formula & space group & theory & remark & result \\
\hline
ScGa2N3 & No. 44 & PET-OMat-S (machine-learned potential) & - & modulus of rigidity (Hill average) 64.56 GPa; Young's modulus (Voigt–Reuss–Hill average) 169.6 GPa; Poisson's ratio from the Hill-averaged bulk and shear moduli 0.313; polycrystalline longitudinal elastic wave velocity v_l 6.942 km s⁻¹; v_t (polycrystal) 3.620 km s⁻¹; Debye temperature Θ_D from the average sound velocity 516.6 K \\
Ti2N2O & No. 139 & PBEsol & - & modulus of rigidity (Hill average) 44.15 GPa; Young's modulus (Voigt–Reuss–Hill average) 122.4 GPa; elastic tensor component C11 221.9 GPa; elastic tensor component C12 185.3 GPa; elastic tensor component C13 137.2 GPa \\
Ta4AlC2As & No. 187 & MACE-MPA-0 (machine-learned potential) & - & modulus of rigidity (Hill average) 112.3 GPa; Young's modulus (Voigt–Reuss–Hill average) 287.8 GPa; elastic tensor component C11 377.7 GPa; elastic tensor component C12 143.5 GPa; elastic tensor component C13 155.1 GPa; elastic tensor component C33 313.2 GPa \\
Hf2ZrTaN4 & No. 156 & MACE-MPA-0 (machine-learned potential) & - & modulus of rigidity (Hill average) 152.4 GPa; Young's modulus (Voigt–Reuss–Hill average) 387.6 GPa; elastic tensor component C11 504.0 GPa; elastic tensor component C12 171.9 GPa; elastic tensor component C13 170.7 GPa; elastic tensor component C33 507.6 GPa \\
LaYAuZn & No. 99 & MACE-MPA-0 (machine-learned potential) & - & modulus of rigidity (Hill average) 25.02 GPa; Young's modulus (Voigt–Reuss–Hill average) 65.75 GPa; elastic tensor component C11 82.48 GPa; elastic tensor component C12 44.20 GPa; elastic tensor component C13 46.08 GPa; elastic tensor component C33 93.39 GPa \\
NdPdGa6 & No. 123 & SevenNet-l3i5 (machine-learned potential) & - & modulus of rigidity (Hill average) 10.30 GPa; Young's modulus (Voigt–Reuss–Hill average) 29.57 GPa; elastic tensor component C11 92.02 GPa; elastic tensor component C12 63.70 GPa; elastic tensor component C13 69.51 GPa; elastic tensor component C33 88.57 GPa \\
ordered Mg0.5Cd0.25Zn0.25Se0.25S0.75 & No. 8 & PBEsol & - & modulus of rigidity (Hill average) 19.97 GPa; Young's modulus (Voigt–Reuss–Hill average) 53.95 GPa; maximum zone-centre phonon frequency ω_max of the modelled cell 342.9 cm^-1; alloy formation enthalpy from the I-42m parent compounds Mg2CdZnSe4 and Mg2CdZnS4 3.642 meV/atom; Poisson's ratio from the Hill-averaged bulk and shear moduli 0.351; polycrystalline longitudinal elastic wave velocity v_l 4.891 km s⁻¹ \\
Cu3C & No. 182 & MACE-MPA-0 (machine-learned potential) & - & modulus of rigidity (Hill average) 35.55 GPa; Young's modulus (Voigt–Reuss–Hill average) 97.42 GPa; elastic tensor component C11 174.9 GPa; elastic tensor component C12 111.1 GPa; elastic tensor component C13 101.9 GPa; elastic tensor component C33 150.6 GPa \\
YSbO3 & No. 160 & MACE-MPA-0 (machine-learned potential) & - & modulus of rigidity (Hill average) 26.95 GPa; Young's modulus (Voigt–Reuss–Hill average) 71.80 GPa; maximum zone-centre phonon frequency ω_max of the modelled cell 678.6 cm^-1; Poisson's ratio from the Hill-averaged bulk and shear moduli 0.332; polycrystalline longitudinal elastic wave velocity v_l 4.791 km s⁻¹; v_t (polycrystal) 2.401 km s⁻¹ \\
ordered Ga0.75Al0.25P0.25Sb0.75 & No. 25 & PET-OMAD-S (machine-learned potential) & - & modulus of rigidity (Hill average) 28.87 GPa; Young's modulus (Voigt–Reuss–Hill average) 73.69 GPa; Poisson's ratio from the Hill-averaged bulk and shear moduli 0.276; H_V (empirical estimate) 4.360 GPa; polycrystalline longitudinal elastic wave velocity v_l 4.323 km s⁻¹; v_t (polycrystal) 2.404 km s⁻¹ \\
Ir2RhZn & No. 25 & PET-OMat-S (machine-learned potential) & - & modulus of rigidity (Hill average) 107.6 GPa; Young's modulus (Voigt–Reuss–Hill average) 279.8 GPa; Poisson's ratio from the Hill-averaged bulk and shear moduli 0.300; polycrystalline longitudinal elastic wave velocity v_l 4.841 km s⁻¹; v_t (polycrystal) 2.586 km s⁻¹; Debye temperature Θ_D from the average sound velocity 354.6 K \\
MnFe2Pt & No. 139 & MACE-MPA-0 (machine-learned potential) & not the ground state; doubtful: it relaxed to a cell whose proportions differ from the given one's by over 8% & modulus of rigidity (Hill average) 76.01 GPa; Young's modulus (Voigt–Reuss–Hill average) 194.7 GPa; elastic tensor component C11 296.6 GPa; elastic tensor component C12 140.5 GPa; elastic tensor component C13 126.5 GPa; elastic tensor component C33 128.3 GPa \\
BeAu2SiTe4 & No. 82 & PBEsol & - & modulus of rigidity (Hill average) 24.47 GPa; Young's modulus (Voigt–Reuss–Hill average) 64.70 GPa; elastic tensor component C11 84.00 GPa; elastic tensor component C12 51.25 GPa; elastic tensor component C13 49.95 GPa \\
Ta2MoSi2 & P4/mbm & PET-OMAD-S (machine-learned potential) & - & modulus of rigidity (Hill average) 114.3 GPa; Young's modulus (Voigt–Reuss–Hill average) 290.9 GPa; elastic tensor component C11 365.4 GPa; elastic tensor component C12 144.9 GPa; elastic tensor component C13 153.6 GPa; elastic tensor component C33 290.8 GPa \\
Ba2CaRuSe6 & No. 87 & SevenNet-l3i5 (machine-learned potential) & - & modulus of rigidity (Hill average) 12.61 GPa; Young's modulus (Voigt–Reuss–Hill average) 34.37 GPa; elastic tensor component C11 65.55 GPa; elastic tensor component C12 53.17 GPa; elastic tensor component C13 19.51 GPa; elastic tensor component C33 65.87 GPa \\
HfTiRuZn & No. 139 & PET-MAD-S 1.6 (machine-learned potential) & - & modulus of rigidity (Hill average) 52.14 GPa; Young's modulus (Voigt–Reuss–Hill average) 139.0 GPa; elastic tensor component C11 210.6 GPa; elastic tensor component C12 99.00 GPa; elastic tensor component C13 116.3 GPa; elastic tensor component C33 164.6 GPa \\